First-principles data

When Sn₃Si (space group #42) is calculated with MACE-MPA-0 (machine-learned potential), the shear modulus (Hill average) is 12.93 GPa, the Young's modulus (Hill average) is 35.09 GPa and the energy of mixing from Si and Sn in the I4/mmm structure is 101.1 meV/atom.

We ran PBEsol on SiGe₃C₄ (space group #215) and found that its density is 5.316 g/cm³, its mean distance to the nearest neighbour is 1.928 Å, its lattice constant a is 4.512 Å, its mean distance from Si to its 4 nearest neighbours is 1.901 Å and its mean distance from Ge to its 4 nearest neighbours is 1.972 Å.

When a sheet of MoW₂S₆ is calculated with HSE06, the calculated widest gap near the Fermi level is 2.225 eV and the calculated gap between filled and empty levels is 2.225 eV.

When a (110) film of Li (elemental lithium) (approximately 11 Å thick, with Cd on the outermost Li sites) is calculated with r2SCAN, the work function is 3.86 eV.

We ran PBE+D4 on Hg-site In in cinnabar-type mercury(II) telluride (1 of 12 replaced) (remark: doubtful: it includes the strain energy of another functional's geometry) and found that its substitution energy is -0.22 eV.

We ran PBEsol on neutral N at an interstitial site in fluorite-type cobalt disilicide (supercell size: 24 atoms) and found that its density of states within about 0.4 eV of the Fermi level is 0.299 states/eV per atom.

We ran r2SCAN on the (010) facet of NiSb₂ (nickel diantimonide) (space group #58) (15.9 Å slab) and found that its work function is 4.58 eV.

We ran SevenNet-l3i5 (machine-learned potential) on the (100) surface of TiVO4 (space group Cmmm) (6.4 Å film) and found that its surface energy is 0.33 J/m2.

We ran RPBE+D3 on a sheet of BiSbSeTe2 (space group R3m) (2 layers) (remark: doubtful) and found that its electron affinity is 4.38 eV.

When a sheet of Ge₂BiSb₃Te₈ (space group #6) (1 layer thick) is calculated with PET-MAD-S 1.6 (machine-learned potential) (remark: doubtful: it includes the strain energy of another functional's geometry), the formation energy is -0.11 eV/atom.

When Te-site Sb (site 2 of 2) in Sn₂Ge₄Se₃Te₃ (space group #8) (11.1% Sb doping) is calculated with LDA, the calculated gap between filled and empty levels is 0.000 eV.

We ran PBE on the (100) facet of stishovite (silicon(IV) oxide) (4.2 Å slab) and found that its surface energy is 0.93 J/m2. Measurements on SiO2 (phase not stated) find a mean surface energy of 0.287 J/m².

We ran PBEsol on Sn-site Sb in shandite Co₃InSnS₂ (1 of 4 replaced) (remark: doubtful: the moment doesn't fit the electron count, so bands are partly filled on this k-mesh) and found that its calculated gap between filled and empty levels is 0.000 eV.

We ran PBEsol on a neutral Ru antisite on the Nb site in Nb₂RuPt (space group #123) (32-atom supercell, referenced to the pure elements) and found that its formation energy is 0.05 eV.

We ran PBE on GaAl₂P₃ (100) (space group #119) (5.8 Å slab) and found that its electron affinity is 5.06 eV.

We ran PBEsol on a neutral Sc antisite on the Ta site in ScTaO₄ (scandium orthotantalate) (space group #65) (in-plane biaxial strain of -1.6%, (001)-oriented ({001} in the tetragonal setting), supercell size 24 atoms) (remark: doubtful: the moment doesn't fit the electron count, so bands are partly filled on this k-mesh) and found that its net spin moment of the cell is 0.888 μB and its largest spin moment on one atom is 0.190 μB.